rhombohedral Mn2Co4GaSi(0001) surface [R-3m, no. 166], outermost layer half a plane of Ga, subsurface Co by DFT-r2SCAN -> site-projected magnetic moment of the outermost Co atoms 1.55 μB, site-projected magnetic moment of the outermost Mn atoms 3.17 μB